Compound & Symmetry & Case & Method & Remark & Result & experimental value \\
\hline
wurtzite CdO & P63mc & - & HSEsol & - & calculated bandgap 1.00 eV & CdO (Fm-3m): optical gap = 2.5 eV \\
intermetallic GdGa2Al & R-3m & - & PBE+U & - & E_f -0.49 eV per atom & - \\
α-NaCoO2 & - & - & SCAN & - & V/N 9.3 Å3/atom & - \\
intermetallic CuNb2MoCo8 & P-4m2 & - & MACE-MPA-0 (machine-learned potential) & - & E_f -0.04 eV per atom & - \\
Rb2Na4Mn2O5 & P42/mnm & - & PBE+U & - & net spin moment 0.00 Bohr magnetons per atom & - \\
NbSi4C5 & I-4m2 & +0.5% uniaxial strain along [001] & DFT (PBE) & - & calculated bandgap 0.00 eV & - \\
Li3PSeS3 & Amm2 & - & DFT-LDA & doubtful & conduction-band effective mass 0.84 m₀ & - \\
Ga6PAs5 & P3m1 & - & r2SCAN meta-GGA & - & V/N 22.5 Å3/atom & - \\
intermetallic NbNi9Al2 & P4/mmm & - & PET-OMat-S (machine-learned potential) & - & V/N 11.6 Å3/atom & - \\
tungsten antimonide WSb & P-6m2 & under 10 GPa & DFT (PBE) & - & average DOS within approximately ±0.2 eV of the Fermi level 0.858 states/eV per atom; Fermi-surface average of vF 5.331 10⁵ m/s & - \\
hafnium zirconium niobium nitride HfZr2Nb2N5 & R3m & +1% axial strain along [0001] at fixed cross-section & MACE-MPA-0 (machine-learned potential) & - & energy relative to the unstrained structure 1.399 meV/atom; uniaxial tensile stress (negative in compression) 3.854 GPa & - \\
tin platinum sulfide SnPtS4 & P2/m & under 2 GPa & PBE+D3(BJ) & without LO-TO splitting & ω_max(Γ) 340 cm-1 & - \\